- LaZrIr in P4/nmm: r²SCAN+D4 largest principal value of the plasma frequency tensor 4.87 eV, resistivity–mean free path product 10.9 10⁻¹⁶ Ω m², best-axis ρλ product 10.0 10⁻¹⁶ Ω m², ρ<sub>0λ</sub> along the worst transport axis 11.4 10⁻¹⁶ Ω m²
- Ba3CdGa in Cmcm: r²SCAN+rVV10 largest principal value of the plasma frequency tensor 3.14 eV